Compound & Space group & Method & Result \\
\hline
Ga$_2$Na$_2$O$_2$SSe & Pm & evGW0@r2SCAN & theoretical E$_g$^dir 4.595 eV \\
SnGe$_4$Si & Imm2 & DFT (PBEsol) & shear modulus (VRH average) 40.28 GPa; Hill-averaged Young's modulus 99.80 GPa; Poisson's ratio from the Hill-averaged bulk and shear moduli 0.239; Vickers hardness (empirical model) 6.083 GPa; speed of sound (longitudinal, polycrystalline) 4.841 km s⁻¹; S-wave velocity of the polycrystalline material 2.836 km s⁻¹ \\
ZnLaSi & P$\bar{6}$m2 & hybrid DFT (HSE06) & theoretical energy gap 0.00 eV \\
CaB$_2$HfO$_6$ & R$\bar{3}$c & WC & theoretical E$_g$^dir 5.149 eV \\
BeRbBr$_3$ & Cmc2$_1$ & G0W0+BSE & refractive index at 589 nm including excitonic effects 1.766 \\
YC$_8$ & P6/mmm & DFT (PBEsol) & minimum optical phonon frequency ω$_{min}$ at the Γ point (imaginary modes negative) 154.8 cm^-1 \\
ordered Sr$_2$SnSi$_{1.5}$Ge$_{0.5}$ & Cm & DFT (r2SCAN) & formation energy -0.55 eV atom⁻¹ \\
K$_2$RbLiOI$_2$ & I4mm & DFT (LDA) & minimum optical phonon frequency ω$_{min}$ at the Γ point (imaginary modes negative) -25.44 cm^-1 \\